Computed values

[MACE-MPA-0 (machine-learned potential)] yttrium scandium selenide YScSe (#129), +1.6% biaxial strain in the (001) plane: strain energy Es = 5.356 meV/atom, average in-plane stress (tensile positive) = 2.377 GPa